Simulation summary

* thortveitite-type Sc2Ge2O7, Mn substitutional on Ge, substituted fraction x = 1/6: HSE06 theoretical width of the largest electronic gap close to EF 3.003 eV, theoretical energy separation between the highest filled and lowest empty states 3.003 eV, net spin magnetisation per cell 3 μ_B, maximum atom-resolved spin moment 2.524 μ_B
* Ba3VO6 (Cmc21), Cs substituting for Ba (7-fold site), 16.7% Cs: HSE06 (remark: doubtful) theoretical width of the largest electronic gap close to EF 2.315 eV